Calculations on a shorted capacitor of polar (Pca21) Hf0.5Zr0.5O2 (001) between Ta-ended TaN(111) electrodes (8 cation planes thick, ordered alloy, rock-salt TaN strained to fit the film, abrupt single-domain model, polarization counted from cubic fluorite, with 1/2 O removed and 1/2 F added for each outermost cation at its top interface, polarized away from the top interface, at the interface that the polarization points away from) with r2SCAN+rVV10 (remark: not checked against measurements) yield an areal density of contacts from the film's Hf to the electrode's Ta of 13.9 per nm², a shortest length of contacts from the film's Hf to the electrode's Ta of 2.99 Å, a mean length of contacts from the film's Hf to the electrode's Ta of 3.55 Å, an areal density of contacts from the film's Zr to the electrode's Ta of 11.4 per nm², a shortest length of contacts from the film's Zr to the electrode's Ta of 3.10 Å and a mean length of contacts from the film's Zr to the electrode's Ta of 3.44 Å.